Ti2NbHg (space group P4/mmm), (001) surface | DFT (r2SCAN) | surface energy: 1.48 J m⁻²
GaV₄S₈ (space group F4̄3m, No. 216) | DFT (r2SCAN) | absolute spin polarisation at the Fermi level: 100 % | magnetic energy difference ΔE = E_other − E_FM (lowest-energy other order): 13 meV per magnetic atom